First-principles data

We ran PBEsol+SOC on HfZr2VN4 [Pmmm] (remark: doubtful) and found that its net moment is 0.0 μB per atom. We ran WC on TiMn2Ga [Fm-3m] (lattice parameters set to WMn2Ga values) (remark: doubtful) and found that its net moment is 0.8 μB per atom.